crystal; space group; theory; net magnetic moment μ [μ_B/atom]
TlCu3Se3; R-3; r2SCAN; 0.0
RbCdHfF7; Cmcm; r2SCAN; 0.0
CaBiO2Cl; P21/m; r2SCAN+rVV10; 0.0
LiAg7Al8O16; P1; r2SCANh; 0.0